Calculated properties

LaOBiS2, freestanding sheet, biaxial strain ε∥ = -1.6% by revPBE+D3(BJ) => electron affinity 4.11 eV